First-principles data

Within DD-RSH-CAM, Na_{Ga} in β-gallium(III) oxide (space group C2/m) (Wyckoff position 4i, 6-fold coordinated by O, average bond length 1.99 Å) is found to have an off-center displacement of Na (charge state +1) of 0.08 Å, a r_min(Na–O), charge state q = 0 of 2.10 Å and an off-center displacement of Na (charge state 0) of 0.10 Å.